* rhombohedral MgY₂SiO₆ [R3̄]: r²SCAN+rVV10 formation enthalpy -3.6 eV per atom